crystal; case; method; average antimony–host bond length in the first atomic layer of the surface [Å]; mean length of the Sb atom's bonds to the host (in the second atomic layer (a fourfold site next to two anions)) [Å]; mean length of the Sb atom's bonds to the host (in the second atomic layer (a threefold site next to one anion)) [Å]; mean length of the Sb atom's bonds to the host in the fourth atomic layer [Å]; mean Sb-host bond distance (Sb in the 6th atomic layer) [Å]; mean length of the Sb atom's bonds to the host (in the eighth atomic layer) [Å]
bare (001) face of AlAs with the β-type centered (4×4) reconstruction; neutral Sb atom on As's site, 1.28 nm² cell; r2SCAN+rVV10; 2.70; 2.67; 2.67; 2.65; 2.60; 2.61